Computed values

Calculations on In3Ta2 (space group P4/m) with DFT (r2SCAN) yield an average DOS within approximately ±0.2 eV of the Fermi level of 0.545 states/eV per atom, a shear modulus (VRH average) of 47.25 GPa, an aggregate Young's modulus Y (VRH) of 126.0 GPa, a single-crystal elastic constant C11 of 192.1 GPa, a single-crystal elastic constant C12 of 98.88 GPa and a single-crystal elastic constant C13 of 94.30 GPa.

With DFT (r2SCAN), we obtain for Sr2LiAgP2 (space group Pmm2) a ΔEf of -0.96 eV/atom.

With SevenNet-0 (machine-learned potential), we obtain for ordered Hg0.4Zn0.6Se0.6Te0.4 (space group R3m) a single-crystal elastic constant C44 of 11.82 GPa, an isotropic Poisson ratio (VRH) of 0.359, an aggregate compressional wave velocity VP of 3.109 km/s, a shear sound speed (polycrystalline) of 1.457 km/s and an elastic-constant Debye temperature TD of 159.5 K.

Calculations on In6Pd (space group P4/mmm) with DFT (PBEsol) yield a theoretical E_gap of 0.00 eV.